First-principles data

compound, symmetry, system, functional, remark, result
Ni₄PdCo, "P2/m, #10", -, r2SCAN meta-GGA, "doubtful: the cells may be in different spin or electronic states, so their differences needn't come from the stated change", magnetic moment 0.90 μB/atom
Al₂In₄P₃Sb₃, "P3m1, #156", -, vdW-DF2, -, formation enthalpy -0.24 eV per atom
SnLaSbS₆, "P312, #149", -, TASK, doubtful, electron band mass 0.85 m0
ZnSrBaP₂, "Cmc2₁, #36", -, mBEEF, -, electron band mass 0.37 m0
SnTlRh₂Ca, "I4mm, #107", P = 5 GPa, OFR2, -, mean atomic volume 20.6 A^3/atom
Ti2MoNi, Fm-3m, -, r2SCAN meta-GGA, -, formation enthalpy -0.28 eV per atom
BiYO₂I₂, "P4mm, #99", (001) in-plane biaxial strain of +2%, rVV10, -, lowest ω_opt(Γ) (< 0 if imaginary) 37.96 cm^-1
Pt₂Ge, "P6₃/mmc, #194", -, DFT (PBEsol), -, mean atomic volume 15.3 A^3/atom
AgRbO₂, "C2/c, #15", -, DFT-LDA, -, computed energy band gap 1.12 eV
Al₂ZnCuY, "I4mm, #107", -, HSE06 hybrid DFT, -, bulk elastic modulus 89 GPa
Sc₃GeSe₂, "Immm, #71", uniaxial [100] strain of +1.5%, MACE-MPA-0 (machine-learned potential), -, lowest ω_opt(Γ) (< 0 if imaginary) 94.79 cm^-1
RbAgH2Br4, I222, -, MACE-MPA-0 (machine-learned potential), -, mean atomic volume 30.4 A^3/atom
Al₃As₂Sb, "P3m1, #156", -, r2SCAN meta-GGA, -, transverse wave speed cT in a polycrystalline solid 3.192 km/s; elastic Debye temperature θD 361.1 K
PbPtSeTe, "Amm2, #38", -, rVV10, -, formation enthalpy -0.18 eV per atom
VTa₅CN₂, "P3m1, #156", -, DFT (PBEsol), -, bulk elastic modulus 273 GPa
CrB₃, "R3̄m, #166", -, PET-OMAD-S (machine-learned potential), -, polycrystalline shear modulus in the Voigt-Reuss-Hill approximation 162.7 GPa; polycrystalline Young's modulus (Hill) 403.9 GPa; C11 521.8 GPa; C12 229.3 GPa; C13 167.9 GPa; C33 292.0 GPa